{"compound": "cubic Ag1 Pd6 Pt1", "space_group": "Fm3̄m", "system": "on the lattice of PtPd6Cu", "method": "DFT-PBEsol", "density of states within about 0.2 eV of the Fermi energy [states/eV per atom]": 1.435}
{"compound": "tetragonal Ge2 Nb1 Ta2 Zr1", "space_group": "I4mm", "method": "DFT (LDA)", "density of states within about 0.2 eV of the Fermi energy [states/eV per atom]": 0.394}
{"compound": "cubic Ag5 Sr1", "space_group": "F4̄3m", "method": "DFT-PBEsol", "density of states within about 0.2 eV of the Fermi energy [states/eV per atom]": 0.501}
{"compound": "rhombohedral Fe1 Nb2 V3", "space_group": "R3̄m", "system": "+3% biaxial strain in the (0001) plane, other dimensions held", "method": "DFT-r2SCAN", "density of states within about 0.2 eV of the Fermi energy [states/eV per atom]": 0.845, "strain energy per atom [meV/atom]": 34.24, "direction-averaged in-plane stress σip (positive for tension) [GPa]": 11.86}